In3PAsSb in Imm2, No. 44, (100) face, film 6.6 angstroms in thickness; PBEsol; ionization potential 4.6 eV
In2GaS3, sheet; PBEsol (remark: doubtful); ionization potential 6.2 eV
tetragonal HfO2, (100) face, film 5.3 angstroms in thickness; r2SCAN; ionization potential 4.9 eV
Ga2Al2P3As in Cm, No. 8, (010) face, film 5.9 angstroms in thickness; RPBE; ionization potential 5.6 eV
4H-SiC in P63mc, (10-10) surface, 8.0 Å film, hydrogen-capped; HSE06@PBE; ionization potential 5.6 eV
ordered In0.75Ga0.25Se in Cm, No. 8, 2D sheet, 1L; PBEsol+D3(BJ) (remark: doubtful); ionization potential 6.0 eV
LiBiCl4 in C2/m, sheet, 1 layer; PBE+D3(BJ); ionization potential 7.5 eV
layered perovskite K2MnF4, (001) face, film 19.7 angstroms in thickness; LDA; ionization potential 2.4 eV